Crystal; Symmetry; System; Functional; Result
Fe4 Ir1 Ni15; No. 123; 193Ir Mössbauer spectrum; DFT-r2SCAN; "quadrupole splitting (Ir) -0.98 mm/s; field gradient Vzz (Ir) -6.38 ×10²¹ V/m²; field gradient's asymmetry (Ir) 0.00"
Co1 Ge2 Pd1; No. 26; -; r²SCAN + spin-orbit coupling; "orbital moments (spins along b, Co) 0.042 μB; orbital moments (spins along a, Co) 0.034 μB"
Ba1 Hf1 O9 Si3; No. 188; point defect V_{Si}^{0}, Si-rich; DFT-r2SCAN; formation energy 13.26 eV
Ir3 Nb2 Ti1; No. 65; -; DFT-r2SCAN; energy above hull 41 meV/atom